Calculated properties

bismuth oxytelluride (I4/mmm) by r²SCAN → density 9.43 g/cm³, signed distance to the hull of all other phases (positive above) -7 meV per atom, E_coh 3.46 eV/atom
S8 Sn1 Zr4 (R-3m) by r²SCAN+rVV10 → density 3.99 g/cm³, signed distance to the hull of all other phases (positive above) 63 meV per atom, E_coh 5.57 eV/atom, N(EF) 0.39 per eV per atom
CuNb4Te2Se6 (P63mc) by r²SCAN → average volume per atom 23.9 Å³ per atom
Ni7 Pd1 Si8(001) slab (P-1), spin-paired calculation by r²SCAN → workfunction 4.79 eV
In3 Mg1 Pd1 (P21/c) by r²SCAN+rVV10 → heat of formation -0.33 eV/atom
Cu1 Pr4 S3 (I4/mmm) by r²SCAN → heat of formation -1.75 eV/atom
Ba1 Br6 K2 (P-1) by r²SCAN+rVV10 → bulk elastic modulus 18 GPa
Ba5 Bi1 Ir4 O18 (P1) by HSE → theoretical bandgap 1.55 eV
LiAgGa2S4 (I-4) by r²SCAN+rVV10 → density 3.88 g/cm³, signed distance to the hull of all other phases (positive above) -1 meV per atom, E_coh 3.80 eV/atom
Fe1 Ge15 Hf24 (Imm2) by r²SCAN → bulk elastic modulus 142 GPa
Ga1 Mg3 N1 (Pm-3m) by HSE → theoretical bandgap 0.00 eV
Ca4 Se5 Zn1 (R3m) by r²SCAN+rVV10 → density 3.21 g/cm³, signed distance to the hull of all other phases (positive above) 345 meV per atom, E_coh 4.10 eV/atom